According to DFT (r2SCAN), Ge dangling bond with two Ge and one O back bonds near the Ge(001)/GeO<sub>2</sub> interface (0.9 Å into the Ge from interface 1, total charge 0, reaction: Ge-H + H′2 → Ge-H′ + HH′) (remark: one path at one site in one model; an end point may not be fully relaxed; more than one step, with one saddle converged; not checked against measurements) has a transition state (TS) energy with the non-interacting neutral passivated defect and H<sub>2</sub> gas molecule as the reference of 2.84 eV.
According to optB86b-vdW on r2SCAN geometries, vacancy-mediated Li diffusion in copper dialuminide (CuAl<sub>2</sub>) (space group I4/mcm) (on Al's site, paired with a vacancy of Al) (remark: not checked against measurements) has a solute–vacancy binding energy (positive = attractive) of 0.53 eV.
According to scalar-relativistic r2SCAN, an isolated Ag⁰–Re⁰ atom pair (lowest electronic state found, head-on collision, by centre-of-mass energy) (remark: not checked against measurements) has a distance of closest approach at 300 eV of 0.966 Å, a distance of closest approach at 1000 eV of 0.733 Å and a distance of closest approach at 3000 eV of 0.540 Å.
According to RPBE, a Si dangling bond (backed by two Si and one O) near the interface of HfO2/SiO2 on Si(001) (0.5 Å into the Si from interface 4, the lower (001) face of Si against SiO2, total charge 0, reaction: Si-H → bare Si + H on a nearby anion) (remark: one path at one site in one model; no saddle lies above both ends; the same calculation in HSE06 missed its lab check) has an activation barrier in the forward direction of 2.34 eV.
According to PBEsol on rescaled r2SCAN geometries, a free-standing [001] NW (diameter 0.63 nm) of titanium aluminide (TiAl) (space group P4/mmm) (indices of the four-atom cell, 8 atoms per repeat, as Al4Ti4) has a maximum atomic magnetic moment of 1.02 Bohr magnetons, a lowest signed atom-resolved magnetic moment (positive along the largest moment) of -0.02 Bohr magnetons and a net magnetic moment per 8-atom cell (sum of atomic moments) of 3.02 Bohr magnetons.
At the binary-encounter-Bethe (BEB) theory on Hartree-Fock orbitals with an ωB97M-V threshold level, gaseous ZrMe4 (name: tetramethylzirconium) (remark: not checked against measurements; Hartree-Fock's electronic state may differ from DFT's) shows a total cross section for ionization by electron impact at 10 eV of 0.238 Å², a total cross section for ionization by electron impact at 12 eV of 1.29 Å², a total cross section for ionization by electron impact at 15 eV of 3.12 Å², a total cross section for ionization by electron impact at 20 eV of 7.43 Å², a total cross section for ionization by electron impact at 30 eV of 12.9 Å² and a total cross section for ionization by electron impact at 50 eV of 17.0 Å².
At the CCSD(T)//PBE0-D3(BJ) level, the gas-phase reaction HfF4(NCMe) → HfF4 + MeCN (NCMe: acetonitrile) (remark: not checked against measurements) shows a bond dissociation enthalpy at 298 K of 75.8 kJ mol⁻¹.
According to HSE06 on r2SCAN geometries, an H atom (neighbours In at 1.79 Å (which has 4 O), In at 2.06 Å (5 O); nearest O at 2.49 and 2.63 Å) at interstitial H (charge -1; as H on metal; nearest metals In at 1.8 Å, In at 2.1 Å, Ga at 2.9 Å, In at 3.0 Å and Ga at 3.4 Å) in amorphous indium gallium zinc oxide with an atomic ratio of In:Ga:Zn = 2:3:1 (remark: such values missed their lab check, which had only other elements; a learned potential made the glass; usually not the lowest form at this charge) has a ²H C_Q of 0.065 MHz and an asymmetry parameter of the nuclear quadrupole interaction of 0.11.